Computed values

| formula | symmetry | system | functional | theoretical band gap [eV] |
|---|---|---|---|---|
| barium palladium antimonide BaPd2Sb2 | I4/mmm | - | DFT-PBEsol | 0.00 |
| trirutile-type TiLi2F6 | - | +1.6% biaxial strain in the (100) plane | hybrid DFT (HSE06) | 6.69 |